Computed values

Task: estimate the r2SCAN meta-GGA result for the (0001) surface of Ta₂N (ditantalum nitride) in No. 162.
Answer: work function 4.85 eV

Task: estimate the r2SCAN meta-GGA result for the (100) surface of Be4P6N12Te in I-43m.
Answer: work function 5.81 eV

Q: What does r2SCAN meta-GGA give for the (0 1 0) surface of barium lanthanum tin sulfide (BaLaSnS) in No. 63?
A: The work function is 1.60 eV.

Q: What does r2SCAN+rVV10 give for the (0001) surface of cesium hafnium phosphide (CsHf₂P₃) in No. 164?
A: The work function is 1.50 eV.

Q: What does DFT (PBE) give for the (111) surface of L12 Cu3Au in Pm-3m?
A: The work function is 4.86 eV.

Task: estimate the r2SCAN meta-GGA result for the (001) surface of ZrVSi in I4/mmm.
Answer: work function 3.02 eV

Q: What does r2SCAN+rVV10 give for the (001) surface of BaRhIrSb2 in I-4m2?
A: The work function is 1.62 eV.

Q: What does r2SCAN meta-GGA give for the (101) surface of Ni2Ge in Pnma (no spin)?
A: The work function is 4.84 eV.